First-principles data

formula  case  functional  remark  segregation energy from a substitutional site in bulk Cu (negative if bound) [eV]
F at the Σ5 (310)[001] symmetric tilt grain boundary in fcc Cu  substituting on the most open Cu site, one solute atom per 0.81 nm²  r2SCAN  this method missed its lab check  -0.52